Calculated properties

RhH(PF3)4 adsorbed on the Rh(111) surface precovered with 7.6 × 10^14 H atoms/cm², A = 1.57 nm²
functional: r²SCAN+rVV10//rev-vdW-DF2
remark: the same calculation in rev-vdW-DF2 missed its lab check on clean surfaces; the slab's lower magnetic state isn't used; it binds differently on the clean surface
ΔΔE_ads vs. clean surface (positive = weaker binding): -0.30 eV

CH2OH/Mo(110) with 2.3 EtCp nm⁻² preadsorbed, A = 1.75 nm²
functional: RPBE//rev-vdW-DF2
remark: the same calculation in rev-vdW-DF2 missed its lab check on clean surfaces; the clean surface's cell may differ in width
ΔΔE_ads vs. clean surface (positive = weaker binding): 0.75 eV

HCO on Cp-precovered Ir(211) (1.6 Cp/nm²), A = 1.82 nm²
functional: rev-vdW-DF2
remark: this method missed its lab check on clean surfaces; the clean surface's cell may differ in width
ΔΔE_ads vs. clean surface (positive = weaker binding): 0.04 eV

SiH2Cl2 adsorbed on Co/Si-terminated CoSi(100) precovered with 4.3 PF3 per nm², 1.17 nm² cell
functional: optB88-vdW//rev-vdW-DF2
remark: the same calculation in rev-vdW-DF2 missed its lab check on clean surfaces; an adsorbed state may be short-lived; it may split as it lands
ΔΔE_ads vs. clean surface (positive = weaker binding): 0.70 eV

CH3CH(CH3)OH on Ru(0001) with 1.3 dmpd nm⁻² preadsorbed, 1.59 nm² cell, dmpd: 2,4-dimethylpentadienyl
functional: r²SCAN+rVV10//rev-vdW-DF2
remark: the same calculation in rev-vdW-DF2 missed its lab check on clean surfaces; the clean surface's cell may differ in width
ΔΔE_ads vs. clean surface (positive = weaker binding): 0.18 eV